crystal & case & method & remark & relaxation contribution to the Al 2p3/2 chemical shift with respect to the substrate peak [eV] \\
\hline
AlN(0001), with three F for every four top Al atoms & surface Al atom (bonded to 3 N and F; 1.8 Å below the adsorbate-free surface's top heavy atom) beside intact adsorbed ZrCl4, coverage 1.00 per nm² & r²SCAN ΔSCF on r²SCAN+rVV10 geometries & its lab check passed, but had no case like this; the slab has an unscreened polarization field; a bond of the surface opens & 0.27 \\